non-crystalline MgAl2O4, one H2 molecule, at one cell's bottleneck, in a ring of 3 Al, 1 Mg and 4 O atoms, centred 1.68 Å from the nearest atom of the undisturbed glass, closest contact H to Al 1.89 Å / r²SCAN on r²SCAN+rVV10 geometries (remark: not checked against measurements; a learned potential made the glass) / bottleneck energy of the easiest permeation path through the glass, relative to the permeant in vacuum 2.07 eV / ETS − E_min for diffusion (TS: highest point of the easiest path through the glass, min: lowest-energy site) 1.66 eV
diffusion of the Si self-interstitial along the Σ5 (310)[001] symmetric tilt grain boundary in fluorite CoSi2 / DFT-PBEsol (remark: not checked against measurements; the defect's lowest form includes an antisite, and might come apart; a path might leave an antisite behind; may depend on the cell's width) / lowest-direction migration energy relative to bulk -1.32 eV / migration barrier in the easiest direction minus the bulk's, plus the segregation energy -2.59 eV
pristine Ta(110), surface Ta atom (bonded to 10 Ta, and to Cl and Si of the adsorbate; 0.1 Å above the adsorbate-free surface's top heavy atom; Ta-Ta 2.81 to 3.39 Å, Ta-adsorbate Cl 2.60 Å, Ta-adsorbate Si 2.82 Å) beside reacted SiHCl3 (split into ClSi (on Ta), H (on Ta) and 2 × Cl (on Ta)), surface concentration Γ = 0.81 nm⁻² / RPBE ΔSCF on r²SCAN+rVV10 geometries (remark: its lab check passed, but had no case like this; other products may be lower) / Ta 4f7/2 BE (vs. EF, one-point calibration to experiment) 22.20 eV / Ta 4f7/2 chemical shift referenced to the substrate's own Ta 4f7/2 line 0.64 eV
Si–Ge bond cleavage in SiH2(GeH3)-GeH3 (a cluster model of SiGe) by HF2⁻ in aqueous solution, no extra explicit H2O, [etchant] = 1 M, associative mechanism / ωB97M-V/C-PCM//B3LYP-D4 (remark: this method missed its lab check; with so few waters the barrier may be far off; ωB97M-V's barriers for Ge and SiGe are far above those from measured etch rates) / ΔG‡ at 25 °C (maximum rise in G from the reactants or any prior minimum) 60.5 kJ mol⁻¹ / log10(k_Eyring/s⁻¹) per bond at 25 °C with 1 mol/L etchant 2.2
decomposition of surface-bound RuO4 to surface-bound RuO3 and O on Ru(10-15) with 8.9 coadsorbed CO per nm², A = 1.35 nm² / harmonic transition-state theory on rev-vdW-DF2 (remark: this method missed its lab check on clean surfaces' barriers; the layer rearranges into a higher form than its reference, and a lower one may exist; the barrier may be too high, as the path starts above the reactants' lowest state; the search may have missed a lower arrangement of the layer; the saddle is mainly another motion than the bond's breaking; may be too fast, as any rise to the separated fragments isn't counted) / log10(kf/s⁻¹) at 200 °C 9.8 / log10(kf/s⁻¹) at 300 °C 10.3 / log10(kf/s⁻¹) at 400 °C 10.7
HfZrO4 in Pc, #7, tantalum-vacancy pair (TaHf–VO), polar orthorhombic phase, Hf and Zr in alternate (001) planes, charge -2, spin 1/2, on the O site with 1 Hf and 2 Zr at a mean 2.11 Å, about C1 symmetry, nucleus: Zr with 6 O at 2.03 to 2.31 Å, 3.06 Å from the atom with the most spin / r²SCAN on HSE06 geometries (remark: hardly checked against measurements for such a metal; the isotropic part lacks core polarization; in a test radical the isotropic part was over 25% off the all-electron value) / ⁹¹Zr dipolar hyperfine term T (A∥ = a_iso + 2T) -6.81 MHz
O vacancy with added F near the amorphous HfO2/amorphous InGa3Zn2O8 interface, a-HfO2 side of interface 2, d = 0.1 Å / DFT-r2SCAN (remark: one site in one model; the defect moves or rebonds away from this site; a lower structure may be missing; not checked against measurements) / binding energy (positive if bound) relative to interstitial F 4.0 Å into the amorphous HfO2, Fermi level at the VBM of amorphous InGa3Zn2O8 0.13 eV
the reaction ZrHCpCl2* + H* → ZrCpCl2* + H2* on Al-terminated D023-ZrAl3(110) / harmonic transition-state theory on RPBE//rev-vdW-DF2 (remark: a lower minimum lies just before the saddle) / base-10 logarithm of the per-site forward rate constant in s⁻¹ at 200 °C and unit coverages -1.2 / base-10 logarithm of the per-site forward rate constant in s⁻¹ at 300 °C and unit coverages 1.4 / base-10 logarithm of the per-site forward rate constant in s⁻¹ at 400 °C and unit coverages 3.3
surface reaction Hf(N(CH3)2)3(NH3)* → Hf(N(CH3)2)3* + NH3* on HfN(100) with mixed Hf/N termination / harmonic transition-state theory on RPBE//rev-vdW-DF2 (remark: the barrier may be too low, as DFT didn't follow the whole path) / log10(kf/s⁻¹) at 200 °C 0.6 / log10(kf/s⁻¹) at 300 °C 2.7 / log10(kf/s⁻¹) at 400 °C 4.2 / log10 of the backward rate constant in site⁻¹ s⁻¹ at 300 °C and unit coverages -7.7
the aqueous cleavage of the Ge-Si bond of GeH2(SiH3)-SiH3 (a cluster model of SiGe) by F⁻, 6 further explicit waters, etchant at 1 mol/L, direct path with no adduct / ωB97M-V/C-PCM//B3LYP-D4 (remark: this method missed its lab check; the change with temperature is unreliable; rough, as its top isn't a saddle; ωB97M-V's barriers for Ge and SiGe are far above those from measured etch rates) / log10(k_Eyring/s⁻¹) per bond at 80 °C with 1 mol/L etchant -13.0
bare m-ZrO2(-111) surface, Cl atom (bonded to Si) of intact adsorbed SiH2Cl2, surface concentration Γ = 0.75 nm⁻² / HSE06 ΔSCF on r²SCAN+rVV10 geometries (remark: its lab check passed, but had no case like this; at best metastable, as a reacted form is lower) / Cl 2p3/2 binding energy (referenced to the vacuum level of the adsorbate-free surface, calibrated to one measured line) 203.34 eV
a-InZnO (In:Zn = 1:1), In atom (bonded to 5 O; 3.28 Å from the defect) at an O vacancy (charge +2; the missing O was bonded to 2 In and 2 Zn; nearest metals Zn at 2.1 Å, Zn at 2.2 Å, In at 2.3 Å, In at 2.8 Å and In at 3.3 Å) / DFT-r2SCAN (remark: not checked against measurements; a learned potential made the glass; without the cell's charged background, about 0.2 eV higher per unit of positive charge; with the core hole its sign may differ) / ΔEB(In 1s, initial state) with respect to the pristine-film In average 0.36 eV / change in the atom's initial-state In 1s binding energy on introducing the defect 0.15 eV
H-covered Si(001)-2×1, strained by −3.0% in its plane, neutral Te atom on Si's site, 2.22 nm² cell / RPBE//r²SCAN+rVV10 (remark: r2SCAN+rVV10 missed its lab check) / segregation energy from the 9th atomic layer to the surface layer, with the displaced H of that site given off as ½ H2, negative if favorable -1.66 eV
wurtzite AlN, boron-lithium pair (BAl–LiAl), charge -2, C1 symmetry, local vibrational mode: the only one, mainly a stretch of N-B / DFT-r2SCAN (remark: may lie within the host's longitudinal optical band) / change in harmonic wavenumber when the defect's boron-11 atom is replaced by boron-10 17.6 cm⁻¹
CNH adsorbed on Al/Cu-terminated η2-CuAl(001) (axes b < c < a) / optB88-vdW//rev-vdW-DF2 (remark: the same calculation in rev-vdW-DF2 missed its lab check) / formation energy E_f with respect to gaseous CH4, NH3 and H2 2.13 eV
atomic F adsorbed on Si-terminated tetragonal WSi2(112) precovered with 16.9 F per nm², A = 1.24 nm² / r²SCAN+rVV10//rev-vdW-DF2 (remark: the same calculation in rev-vdW-DF2 missed its lab check on clean surfaces; the surface itself rearranges; the layer rearranges into a lower form than its reference; the layer has a lower arrangement that the search missed; may include a further rebuilding of the surface) / adsorption energy E_ads (negative = bound) -4.66 eV / weakening of adsorption relative to the clean surface (positive if weaker) 0.95 eV
*CHCHCCHCH + *O → *CHCHCCHC + *OH on Ir(100) / r²SCAN+rVV10//rev-vdW-DF2 (remark: the same calculation in rev-vdW-DF2 missed its lab check; a lower minimum lies just before the saddle) / transition-state energy relative to the separately adsorbed reactants 0.68 eV
amorphous InGaZnO_x (In/Ga/Zn molar ratio 1/1/4), O atom (bonded to 1 In and 2 Zn; to 2 In and 2 Zn without the defect; 3.29 Å from the defect) at interstitial H (charge -1; as a hydroxyl; nearest metals Zn at 2.4 Å, Ga at 2.6 Å, Zn at 2.6 Å, Ga at 2.7 Å and Zn at 2.8 Å) / HSE06 on r²SCAN geometries (remark: such values missed their lab check; a learned potential made the glass; the structure isn't a minimum in HSE06; it may ionize in a larger cell; metals trap two of the electrons, and in HSE06 such forms are almost never as stable as charge +1; includes a lasting rearrangement of the glass) / ¹⁷O NMR quadrupolar coupling parameter C_Q 3.23 MHz
Si4O5N2 on Si(001), Si dangling bond (backed by three Si, a model of the Pb1 centre) near the interface, 1.0 Å into the Si from interface 2, total charge 0, reaction: Si-F → bare Si + F in a nearby bond / DFT-r2SCAN (remark: one path at one site in one model; the bonds that change differ from those named; may include a change elsewhere in the stack; not checked against measurements) / activation energy of the forward reaction 2.41 eV
cubic InP in F-43m, #216, silicon at the phosphorus position (SiP), charge -1, Td symmetry, atom: the defect's Si, with 4 In as neighbours / DFT-r2SCAN / maximum eigenvalue of the atom's 3×3 on-site Hessian block (all other atoms frozen) 11.6 eV/Å² / self-force constant along the middle principal axis with the rest of the lattice frozen 11.6 eV/Å² / minimum principal value of the onsite force-constant tensor Φii (all other atoms clamped) 11.6 eV/Å²
AlSb (F-43m) with Te on 6.25% of the Sb sites (1.1×10²¹ cm⁻³), periodic array of neutral dopants, at the undoped r2SCAN+rVV10 lattice, no spin-orbit coupling / TASK on r²SCAN geometries (remark: not checked against measurements) / rigid-band Fermi level above the CBM of the pristine host at the same electron density 0.289 eV / Fermi-level DOS of the undoped crystal in the rigid-band approximation (RBA) at the same electron density n 6e+21 per eV per cm³
amorphous Al2O3 between Mo(110) electrodes with 6.2 more O per nm², Mo atom (bonded to 1 H at 1.85 Å and 10 Mo at 2.62 to 3.16 Å; bonded to the added H; 2.0 Å into the electrode from the electrode's outer plane) at interstitial H (3.3 Å into the electrode from the electrode's outer plane) in a stack / DFT-r2SCAN (remark: one small model of the interface; the stack has a lower, rebuilt form) / Bader charge on Mo in the ground state 0.12 e
the aqueous oxidation of the Si-Si bond of SiH(OSiH3)2-SiH3 (a cluster model of silicon's native oxide) by H2O2 with NH3, 3 further explicit waters, etchant at 1 mol/L, its parts already together, multistep oxidation / r²SCAN-D4/SMD//B3LYP-D4 (remark: this method missed its lab check; rough, as its top isn't a saddle) / ΔG‡ at 25 °C (maximum rise in G from the reactants or any prior minimum) 50.2 kJ mol⁻¹ / log₁₀(k_TST/s⁻¹) per bond (25 °C, [preassociated etchant] = 1 M) 4.0
protonolysis reaction WO(OH)2F2(g) + H2O(g) → WO(OH)3F(g) + HF(g) / ωB97X-D3(BJ) / length of the newly formed W–O bond in the first product 1.90 Å / Mayer bond order of the first product's new tungsten–oxygen bond 1.09 / Hirshfeld atomic charge of tungsten in product 1 0.91 e / H-F distance (new bond, second product) 0.93 Å / second-product Mayer bond order for the newly created H–F bond 0.97